Computed values

polar o-phase (Pca21) Hf0.5Zr0.5O2 (001) film with 6 layers of metal ions and vacuum on both sides, polar axis c, Hf and Zr in alternate planes, at +3% biaxial strain, with 1 × (OH⁻ added on the positive face and H⁺ added on the negative face) per 28 Å² cell by LDA on r2SCAN+rVV10 geometries (remark: not checked against measurements; includes the effect of the field from its faces' net charge; rough, as the bare film leaves this phase) => H2O adsorption energy per pair of charges placed on the faces, relative to the clean slab (negative if exothermic) -0.541 eV
polar o-phase (Pca21) ZrO2 (001) film with 6 layers of metal ions and vacuum on both sides, polar axis along c, 1×2 cell, OH⁻ added to the positive face and H⁺ to the negative face, 3 of each per 53 Å² cell by PBEsol on r2SCAN+rVV10 geometries (remark: not checked against measurements; includes the effect of the field from its faces' net charge; rough, as the bare film leaves this phase) => H2O adsorption energy per pair of charges placed on the faces, relative to the clean slab (negative if exothermic) -1.869 eV
polar o-phase (Pca21) HfO2 (011) film with 8 layers of metal ions and vacuum on both sides, c as the polar axis, 1×2 slab, 1 O²⁻ removed from the negative side and placed on the positive side in each 74 Å² cell by r2SCAN on r2SCAN+rVV10 geometries (remark: not checked against measurements; rough, as the bare film leaves this phase) => energy of the modified slab minus that of the bare slab, per pair of charges added to the faces 2.135 eV